We ran r²SCAN on RhHfTe (P4/nmm) and found that its shear modulus is 24 GPa and its Young's modulus is 64 GPa. When a (0001) slab of Co$_2$Si$_5$ (P-3m1) is calculated with the study of adsorption in HSE06+D4 (starting from r2SCAN's structures), the adsorption energy of H by HSE06+D4 is -0.53 eV, the adsorption energy of S by HSE06+D4 is -0.38 eV and the adsorption energy of H less that of S by HSE06+D4 is -0.15 eV.